compound & space group & system & theory & remark & isotropic hyperfine coupling constant of ¹⁷⁷Hf [MHz] & dipolar ¹⁷⁷Hf hyperfine coupling constant T (A∥ = a_iso + 2T) [MHz] \\
\hline
HfO2 & Pca2_1, no. 29 & W-on-Hf substitution, charge -2, spin 1, about C1 symmetry, nucleus: Hf with 7 O at 2.08 to 2.27 Å, 3.78 Å from the atom with the most spin & PBEsol on HSE06 geometries & hardly checked against measurements for such a metal; this charge is never the stable one; the electron may be partly the host's own; the isotropic part lacks core polarization & 6.61 & 0.47 \\
HfZrO4 & Pc & Al on Zr's site next to interstitial H, polar orthorhombic phase, Hf and Zr in alternate (001) planes, charge -1, spin 1/2, about C1 symmetry, nucleus: Hf with 7 O at 2.05 to 2.27 Å, 3.28 Å from the atom with the most spin & PBEsol on HSE06 geometries & hardly checked against measurements for such a metal; this charge is never the stable one; the isotropic part lacks core polarization & -4.85 & 4.29 \\